{"formula": "gaseous SbCl2(OEt)", "case": "name: dichloro(ethoxo)antimony", "xc": "r2SCAN-D4//ωB97X-D3(BJ)", "remark": "not checked against measurements; the ion is at best metastable", "adiabatic ionization energy [eV]": 9.40}
{"formula": "aqueous-phase scission of the scandium–oxygen bond in Sc(OH)2(H2O)-OSc(OH)2(H2O) (a molecular model for Sc2O3) by HF", "case": "3 added explicit waters, c(etchant) = 1 mol/L, via initial addition of the new group to the metal", "xc": "ωB97M-V/SMD//B3LYP-D4", "remark": "this method missed its lab check; the change with temperature is unreliable; the metal has fewer neighbors than in many solids, so may react far more easily than its film; the metal may hold too few waters; ωB97M-V's barriers on metals are below measured ones; forms with a further bridge, which can be much lower, were left out", "Gibbs energy barrier at 80 °C (largest rise from the reactants or any minimum reached first) [kJ/mol]": 55.5, "log10 of the Eyring rate per bond in s⁻¹ (80 °C, 1 mol/L of etchant)": 4.7}
{"formula": "an extra Ga atom in hydrogenated amorphous silicon carbonitride (SiCN:H) with 21% H", "case": "charge 0, mean over cells' lowest sites", "xc": "PBEsol on r2SCAN geometries", "remark": "not checked against measurements; the glass is a bond-switching model; the guest binds to a flaw of the glass in some cells; the glass settled further in some cells", "solution energy (against bulk Ga) [eV]": 0.22, "solution energy (against a free Ga atom) [eV]": -2.85}
{"formula": "the reaction Al(N(CH3)2)3Cl* → Al(N(CH3)2)3* + Cl* on Al/Ir-terminated IrAl(110)", "xc": "r2SCAN+rVV10//rev-vdW-DF2", "remark": "the same calculation in rev-vdW-DF2 missed its lab check", "activation barrier from the adsorbed reactant [eV]": 1.01}
{"formula": "bimolecular surface reaction of N(CH3)2 and N2H4 adsorbates to HN(CH3)2 and NH2NH adsorbates on the (110) face of molybdenum", "xc": "harmonic transition-state theory on optB88-vdW//rev-vdW-DF2", "remark": "the same calculation in rev-vdW-DF2 missed its lab check on barriers", "log10 of the forward rate constant in s⁻¹ (200 °C, per site at unit coverages)": 7.8, "log10 of the forward rate constant in s⁻¹ (300 °C, per site at unit coverages)": 8.6, "log10 of the forward rate constant in s⁻¹ (400 °C, per site at unit coverages)": 9.2, "log10 of the backward rate constant in s⁻¹ (300 °C, per site at unit coverages)": 4.4}
{"formula": "a 6-atom Au cluster on monolayer 1T-HfS2", "case": "lowest form found, unreacted with the surface", "xc": "rev-vdW-DF2", "remark": "the same calculation in r2SCAN+rVV10 missed its lab check", "energy per atom relative to the bulk metal [eV]": 1.09, "binding energy per atom against free atoms (positive if bound) [eV]": 2.28, "energy to split into adsorbed clusters of 4 and 2 atoms [eV]": 1.51, "energy to split into adsorbed clusters of 3 and 3 atoms [eV]": 1.33}
{"formula": "gaseous SeOF⁻", "case": "singlet, anion of: fluorooxoselenium", "xc": "PBE0-D3(BJ)//ωB97X-D3(BJ)", "electronic energy of the triplet relative to the singlet [eV]": 0.26}
{"formula": "α-gallium mononitride", "case": "Mg–O complex (MgGa–ON), net charge 0 e", "xc": "r²SCAN", "remark": "such values missed their lab check, which had only other elements", "initial-state Ga 2p binding-energy shift from the perfect crystal (mean over 3 atoms 2.5 Å from the defect's centre) [eV]": 0.44, "initial-state Ga 2p binding-energy shift from the perfect crystal (mean over 2 atoms 3.3 Å from the defect's centre) [eV]": -0.15, "initial-state Ga 2p binding-energy shift from the perfect crystal (mean over 2 atoms 4.1 Å from the defect's centre) [eV]": -0.20}
{"formula": "CO on Ru(0001)", "case": "simulation cell of 1.02 nm² in the surface plane", "xc": "r2SCAN+rVV10//rev-vdW-DF2", "mean adsorption energy per adsorbate (negative if bound) (12.8 per nm²) [eV]": -1.94, "mean adsorption energy per adsorbate (negative if bound) (15.7 per nm²) [eV]": -1.63}
{"formula": "O vacancy with one H inside, in amorphous InZnO (cation ratio In:Zn = 1:2)", "case": "0 charge state, H–Zn bond lengths 1.62 Å and 1.64 Å, shortest H···O distance 2.60 Å", "xc": "r²SCAN", "remark": "a learned potential made the glass", "Bader charge of H [e]": -0.40}
{"formula": "non-crystalline In–Ga–Zn oxide with [In]:[Ga]:[Zn] = 2:1:2", "case": "O atom (bonded to 1 Ga and 3 Zn; 2.46 Å from the defect) at interstitial H (charge -1; as a hydroxyl; nearest metals Ga at 2.4 Å, Zn at 2.4 Å, Zn at 2.6 Å, Zn at 2.7 Å and Zn at 2.9 Å)", "xc": "r²SCAN", "remark": "not checked against measurements; a learned potential made the glass; metals trap two of the electrons, and in HSE06 such forms are almost never as stable as charge +1; includes a lasting rearrangement of the glass; without the cell's charged background, about 0.2 eV higher per unit of positive charge; with the core hole its sign may differ", "initial-state O 1s binding-energy shift (relative to its element's mean in the defect-free film) [eV]": -0.48, "initial-state O 1s binding-energy shift (relative to the same atom without the defect) [eV]": -0.68}
{"formula": "loss of one H atom from adsorbed C2H4 to the Ir(111) surface, leaving CH2CH* and H*, at a carbon precoverage of 3.9 atoms per nm²", "case": "simulation cell of 1.03 nm² in the surface plane", "xc": "rev-vdW-DF2", "remark": "the search may have missed a lower arrangement of the layer", "C-H distance in the transition state (breaking bond) [Å]": 1.51, "magnitude of the transition state's imaginary frequency (rigid slab) [cm-1]": 711, "net Bader charge on the adsorbate in the transition state [e]": -0.11, "zero-point correction to the forward barrier [eV]": -0.14}
{"formula": "cleavage of the Y–O bond of the yttrium silicate cluster model Y(OH)2(H2O)-OSi(OH)3 by HF2⁻ in water", "case": "3 added explicit waters, c(etchant) = 1 mol/L, via initial addition of the new group to the metal", "xc": "PBE0-D3(BJ)/SMD//B3LYP-D4", "remark": "this method missed its lab check; includes the metal's uptake of water; the metal may hold too few waters; forms with a further bridge, which can be much lower, were left out", "Gibbs energy of the third intermediate relative to the separated reactants (with the bond whole and a new group other than water on the metal, 25 °C) [kJ/mol]": -85.7, "Gibbs energy of the fourth transition state relative to the separated reactants (Y-O breaks, 25 °C) [kJ/mol]": -62.5, "Gibbs energy of the product complex relative to the separated reactants (25 °C) [kJ/mol]": -71.4}
{"formula": "ordered Hf0.5Zr0.5O2", "sg": "Pc, no. 7", "case": "N–vacancy complex (NO–VO), polar orthorhombic phase, Hf and Zr in alternate (001) planes, charge +3, at a 3-fold site of O, C1 symmetry, atom: the defect's N, with 1 O, 2 Hf and 1 Zr as neighbours", "xc": "r²SCAN", "single-atom (Einstein) wavenumber (stiffest axis, with all other atoms held) [cm-1]": 703, "single-atom (Einstein) wavenumber (middle axis, with all other atoms held) [cm-1]": 506, "single-atom (Einstein) wavenumber (softest axis, with all other atoms held) [cm-1]": 359}
{"formula": "tetragonal (P42/nmc) HfO2 with Y on 6.25% of the cation sites and Nb on 6.25% of the cation sites", "case": "stress-free, one quasi-random Hf28Y2Nb2O64 cell", "xc": "r2SCAN+rVV10", "remark": "the tetragonal cell is distorted, and is tetragonal only on average", "density [g/cm³]": 9.942}
{"formula": "gaseous Ru(PMe3)⁺", "case": "quartet, cation of: (trimethylphosphine)ruthenium", "xc": "ωB97X-D3(BJ)", "Ru-P distance [Å]": 2.295}
{"formula": "amorphous Ga-Zn mixed oxide with a molar Ga-to-Zn ratio of 5:1", "case": "15 non-hydroxyl O atoms (those within 4 Å of the defect) at interstitial H (charge +1; as a hydroxyl; nearest metals Ga at 2.4 Å, Ga at 2.6 Å, Ga at 2.6 Å, Ga at 2.8 Å and Ga at 3.4 Å)", "xc": "r²SCAN", "remark": "not checked against measurements; a learned potential made the glass; includes a lasting rearrangement of the glass; without the cell's charged background, about 0.2 eV higher per unit of positive charge", "mean initial-state O 1s binding-energy shift (relative to the same atoms without the defect) [eV]": 0.23}
{"formula": "C2H5(ads) → C2H4(ads) + H(ads) on Al-terminated θ-phase CuAl2(001)", "xc": "r2SCAN+rVV10//rev-vdW-DF2", "remark": "not checked against measurements", "reaction energy (each species adsorbed separately) [eV]": 0.10}
{"formula": "HfO2 (amorphous, 6.7 surface OH per nm²)", "case": "surface Hf atom (bonded to 6 O, and to N of the adsorbate; 3.0 Å below the adsorbate-free surface's top heavy atom) beside reacted Sn(NMe2)4 (turned into C8H25N4Sn (with H from the slab, on Hf and O)), surface concentration Γ = 0.84 nm⁻²", "xc": "PBEsol ΔSCF on r2SCAN+rVV10 geometries", "remark": "its lab check passed, but had no case like this; one small patch, and a learned potential made the glass; its calibration, in a metal, may not carry over; other products may be lower; less sure for a transition metal in a compound", "core-level Hf 4f7/2 binding energy (from the vacuum level of the adsorbate-free surface, calibrated to one measured line) [eV]": 20.52}
{"formula": "Si(NHSiH3)3-NH2 cluster model of silicon nitride at the second transition state of NH3-mediated Si–N bond hydrolysis in water", "case": "3 further explicit waters, etchant at 1 mol/L, associative path; at this point: H transfer", "xc": "B3LYP-D4/C-PCM", "Si-N distance (bond to the leaving group) [Å]": 1.822, "magnitude of the imaginary frequency [cm-1]": 1094}
{"formula": "180° domain wall on (010) in polar orthorhombic (Pca21) Hf0.125Zr0.875O2", "case": "tetragonal order parameter reversed, polar layers in phase, local symmetry Pbca, one randomly generated arrangement with 168 sites", "xc": "LDA on r2SCAN+rVV10 geometries", "remark": "not checked against measurements", "wall energy [mJ/m²]": -25, "mean barrier for the wall to move one step, held flat (with oxygen staying in its cation tetrahedron) [mJ/m²]": 499}
{"formula": "low quartz (silicon(IV) oxide)", "case": "As–O complex (As_{Si}–O_{i}), lowest-energy configuration for each charge state", "xc": "r²SCAN", "remark": "not checked against measurements", "relaxation volume (charge 0) [Å³]": 14.4}
{"formula": "Hf in place of one Al atom in the top plane of the Al-terminated Al3Ti(110) surface", "xc": "r2SCAN+rVV10 on rescaled rev-vdW-DF2 geometries", "remark": "the same calculation in rev-vdW-DF2 missed its lab check on pure metals", "substitution energy (Hf taken from solid Hf, Al returned to solid Al) [eV]": 1.39, "segregation energy (from the like site 5.4 Å deep, negative if this site is favored) [eV]": 0.13}
{"formula": "polar Pca2₁ ZrO2 containing Sc on 12.5% of cation sites together with compensating O-site vacancies on 3.12% of O sites", "case": "stress-free, one Zr28Sc4O62 SQS, monodomain, 1 = long axis, 3 = polarization direction with fluorite as the nonpolar reference", "xc": "LDA", "remark": "not checked against measurements; the polar phase is strongly distorted; functionals disagree widely", "piezoelectric constant d33 [pm/V]": -0.3, "piezoelectric constant d33,f of a clamped film (along c) [pm/V]": 1.36}
{"formula": "wurtzite-type AlN with zinc substituted on 33.3% and tantalum on 16.7% of the cation sites", "case": "no applied stress, one SQS realization with cell contents Al24Zn16Ta8N48", "xc": "HSE06", "remark": "linear only in small strains", "longitudinal sound speed along c at open circuit [km/s]": 6.51}
{"formula": "clean Ru(0001) vs. amorphous HfO2 with 6.7 OH/nm²", "case": "initial uptake of HfCl4 after the inhibitor thiophene (100 Pa; a layer with a one-molecule gap in each cell wherever it stays), partial pressure of the precursor: 10 Pa", "xc": "transition-state theory on optB88-vdW//r2SCAN+rVV10 (no better than guessing on published processes)", "remark": "r2SCAN+rVV10 missed its lab check on sticking probabilities; first steps on ideal surfaces, not a film's selectivity; one patch of a glass that a learned potential made; the limits are for a further step that takes 1 s or no time; this approach missed its lab check on selectivity; uptake on HfO2 may be too high; uptake on Ru(0001) may be too high", "lower limit of log10 of the uptake rate on Ru(0001) over that on HfO2 (350 °C)": -1.8, "upper limit of log10 of the uptake rate on Ru(0001) over that on HfO2 (350 °C)": 0.0}
{"formula": "OH-terminated 4H-SiC(0001) (one OH per surface Si atom)", "case": "etch step (*C)3Si(OH) + HF(g) → (*C)2SiF(OH) + *CH (HF breaking the Si-C back bond), periodic slab with a lateral area of 0.98 nm²", "xc": "r2SCAN+rVV10", "remark": "on the hexagonally stacked one of this polytype's two terraces; charges from the smooth valence density", "Bader charge of the reacting C atom at the transition state [e]": -2.60, "Bader charge of the reacting Si atom at the transition state [e]": 2.88, "Bader charge of the reacting F atom at the transition state [e]": -0.80, "Bader charge of the reacting H atom at the transition state [e]": 0.56}
{"formula": "clean TiN(100) slab", "case": "C atom (in C2H6N; bonded to 3 H and N; one of 2 alike) of the adsorbed product of the step Hf(NMe2)4 → Hf(NMe2)3* + NMe2*, surface concentration Γ = 0.86 nm⁻²", "xc": "r2SCAN+rVV10", "remark": "the program warned about the relaxation's electronic state; the product may have lower forms", "shortest bond length C-H [Å]": 1.09, "longest bond length C-H [Å]": 1.11, "bond length C-N [Å]": 1.44, "height above the adsorbate-free surface's top heavy atom [Å]": 3.0}
{"formula": "Cl substituting for Al at the Σ7 (321)[-111] symmetric tilt grain boundary in CsCl-type RuAl", "case": "substituting for Al 2.2 Å from the boundary plane, one solute atom per 1.00 nm²", "xc": "r²SCAN", "remark": "not checked against measurements", "segregation energy from a substitutional site in bulk RuAl (negative if bound) [eV]": -0.83}
{"formula": "hydroxylated α-Al2O3(0001), with 15.3 bridging OH per nm²", "case": "band of the bend of CH bonded to two C and Hf (mixed with the C-C stretch of CH bonded to two C; the 3rd highest in wavenumber of 8 such; one mode per cell) at the reacting site after the step O-H* + Hf(MeCp)2Me(OMe) → O-Hf(MeCp)2(OMe)* + CH4, 1.4 nm² cell", "xc": "rev-vdW-DF2", "remark": "not checked against measurements; the product may have lower forms", "infrared intensity (per cell, field normal to the surface) [km/mol]": 0.9}
{"formula": "AlN(10-10), with one OH on each top Al and one H on each top N, after adsorbing 4.3 HCl per nm²", "case": "removal of one surface atom as NH3(g), 0.93 nm² cell", "xc": "RPBE//r2SCAN+rVV10", "remark": "not checked against measurements; a rebuilt layer, which a real surface needn't reach; an upper bound; the starting surface has a lower form", "removal energy (at the easiest site found, with any ligands taken from the surface) [eV]": 1.57}
{"formula": "non-crystalline SiOCN with 11 atom % H (represented by Si40O40N18C10H14)", "case": "reaction Si-C + NH3 → Si-NH2 + H-C of one molecule with one Si-C bond, attack on Si bonded to 1 O and 3 C, cleaving one typical 1.84 Å bond to C that carries 2 H and 2 Si, at 105°, 109° and 114° to that bond", "xc": "r2SCAN+rVV10", "remark": "not checked against measurements; the glass is a bond-switching model; other bonds change too", "energy of the molecule beside the bond before it reacts (relative to the free gas and the empty glass) [eV]": -0.64}